Computed values

Pb1 Zn3 (#221); DFT (PBEsol) (remark: doubtful: the cell and its end members may not have kept one structure); energy of mixing from Pb and Zn in the Fm-3m structure 219.8 meV/atom